DFT results

crystal & symmetry & case & functional & remark & result \\
\hline
alpha-quartz SiO2 & P3221 & Ga on Si's site next to interstitial H, in its lowest form at each charge & HSE06 & not checked against measurements & algebraically smallest eigenvalue of P$_{ij}$, the elastic dipole tensor, in the 0 charge state (positive if the crystal expands) 0.7 eV; intermediate principal elastic dipole component, charge 0 (sign convention: positive = expansive) 1.3 eV; largest principal value of the elastic dipole tensor in charge state 0 (positive for lattice expansion) 4.8 eV \\
monoclinic hafnium dioxide & - & complex of Nb on the Hf site and Sn on the Hf site ($\mathrm{Nb_{Hf}}$–$\mathrm{Sn_{Hf}}$), lowest-energy configuration for each charge state & HSE06 & the supercell may bias an open shell's anisotropy; not checked against measurements & minimum principal component of the elastic dipole tensor, charge state -2, Fermi level at the valence band maximum (positive for expansion) 10.9 eV; middle of the three eigenvalues of the elastic dipole P, charge state q = -2, Fermi level pinned at the VBM, P > 0 for expansion 14.4 eV; maximum principal elastic dipole, charge -2, E$_F$ − E$_{VBM}$ = 0 (positive for expansion) 23.6 eV \\
HfZrO$_4$ (HZO) & Pc & complex of W on the Hf site and Y on the Zr site ($\mathrm{W_{Hf}}$–$\mathrm{Y_{Zr}}$), chemically ordered alloy, most stable configuration at every charge state & HSE06 & the supercell may bias an open shell's anisotropy; not checked against measurements & minimum principal component of the elastic dipole tensor, charge state -1, Fermi level at the valence band maximum (positive for expansion) 1.4 eV; middle of the three eigenvalues of the elastic dipole P, charge state q = -1, Fermi level pinned at the VBM, P > 0 for expansion 5.9 eV; maximum principal elastic dipole, charge -1, E$_F$ − E$_{VBM}$ = 0 (positive for expansion) 9.7 eV \\
diamond cubic silicon & - & complex of As on a lattice site and Te on a lattice site ($\mathrm{As_{Si}}$–$\mathrm{Te_{Si}}$), lowest-energy configuration for each charge state & r2SCAN & - & minimum principal component of the elastic dipole tensor, charge state +1, Fermi level at the valence band maximum (positive for expansion) 6.9 eV; middle of the three eigenvalues of the elastic dipole P, charge state q = +1, Fermi level pinned at the VBM, P > 0 for expansion 6.9 eV; maximum principal elastic dipole, charge +1, E$_F$ − E$_{VBM}$ = 0 (positive for expansion) 14.7 eV \\
wurtzite gallium(III) nitride & - & complex of Sn on the Ga site and a N-site vacancy ($\mathrm{Sn_{Ga}}$–$\mathrm{V_{N}}$), lowest-energy configuration for each charge state & DD-r²SCAN & not checked against measurements & algebraically smallest eigenvalue of P$_{ij}$, the elastic dipole tensor, in the 0 charge state (positive if the crystal expands) -2.1 eV; intermediate principal elastic dipole component, charge 0 (sign convention: positive = expansive) 2.0 eV; largest principal value of the elastic dipole tensor in charge state 0 (positive for lattice expansion) 16.2 eV \\
α-aluminium oxide & R-3c & complex of Hf on the Al site and interstitial O ($\mathrm{Hf_{Al}}$–$\mathrm{O_{i}}$), lowest-energy configuration for each charge state & r2SCAN & not checked against measurements & minimum principal component of the elastic dipole tensor, charge state +1, Fermi level at the valence band maximum (positive for expansion) 18.4 eV; middle of the three eigenvalues of the elastic dipole P, charge state q = +1, Fermi level pinned at the VBM, P > 0 for expansion 28.6 eV; maximum principal elastic dipole, charge +1, E$_F$ − E$_{VBM}$ = 0 (positive for expansion) 45.8 eV \\
c-indium sesquioxide & - & complex of Ga on the In site and Si on the In site ($\mathrm{Ga_{In}}$–$\mathrm{Si_{In}}$), lowest-energy configuration for each charge state & DD-r²SCAN & not checked against measurements & minimum principal component of the elastic dipole tensor, charge state +1, Fermi level at the valence band maximum (positive for expansion) -23.4 eV; middle of the three eigenvalues of the elastic dipole P, charge state q = +1, Fermi level pinned at the VBM, P > 0 for expansion -22.9 eV; maximum principal elastic dipole, charge +1, E$_F$ − E$_{VBM}$ = 0 (positive for expansion) -11.9 eV \\
cubic yttrium(III) oxide & Ia-3 & complex of Hf on the Y site and an O-site vacancy ($\mathrm{Hf_{Y}}$–$\mathrm{V_{O}}$), lowest-energy configuration for each charge state & HSE06 & not checked against measurements & minimum principal component of the elastic dipole tensor, charge state -1, Fermi level at the valence band maximum (positive for expansion) -3.5 eV; middle of the three eigenvalues of the elastic dipole P, charge state q = -1, Fermi level pinned at the VBM, P > 0 for expansion 0.9 eV; maximum principal elastic dipole, charge -1, E$_F$ − E$_{VBM}$ = 0 (positive for expansion) 2.8 eV \\